Crystal & Space group & System & Functional & Result \\
\hline
ordered Sn$_{0.25}$Si$_{0.25}$Ge$_{0.5}$ & #25 & neutral interstitial lithium atom, 32-atom simulation cell & mBJ & theoretical HOMO-LUMO energy gap ΔE$_{HL}$ 0.000 eV \\
AuCuSn$_2$ & #149 & - & r2SCAN & formation energy per atom -0.05 eV atom⁻¹ \\